Crystal, Space group, System, Method, Remark, Conduction band minimum below the vacuum level [eV]
HgPF6Br, P1, "atomically thin sheet, 1-layer", DFT-LDA, doubtful, 7.75